Computed values

r²SCAN gives a (110)-oriented surface of SrCaBiTaO6 [P21] a γ_surf of 0.92 J/m^2.
r²SCAN predicts that a (151)-oriented surface of TaIrB3 [Cmcm] has a γ_surf of 1.90 J/m^2.
r²SCAN+U+rVV10 predicts that a (23-50)-oriented surface of copper(II) metasilicate (CuSiO3) [P63/m] (remark: perhaps lowered by a distortion) has a γ_surf of 0.21 J/m^2.
r²SCAN gives a (110)-oriented surface of austenitic Ni2MnGa a γ_surf of 1.65 J/m^2.
r²SCAN predicts that the (111) surface of KCaBiF6 [Cmcm] has a γ_surf of 0.36 J/m^2.
r²SCAN predicts that a (110)-oriented surface of Pt5Ga3 [Cmmm] (same facet, different termination) has a γ_surf of 1.34 J/m^2.
r²SCAN predicts that a (310)-oriented surface of MgPtCl4 [Cmmm] (remark: perhaps lowered by a distortion) has a γ_surf of 0.03 J/m^2.
r²SCAN gives a (100)-oriented surface of B3AsP2 [Cmc21] a γ_surf of 1.53 J/m^2.
r²SCAN+U predicts that the (001) surface of GeMoO4 [P21212] has a γ_surf of 1.25 J/m^2.
r²SCAN+rVV10 gives a (10-2)-oriented surface of radium carbonate (RaCO3) [P21/m] a γ_surf of 0.67 J/m^2.
r²SCAN gives a (101)-oriented surface of monoclinic lithium metatitanate a γ_surf of 0.87 J/m^2.
r²SCAN predicts that a (001)-oriented surface of YMg2Au [Cmcm] has a γ_surf of 1.05 J/m^2.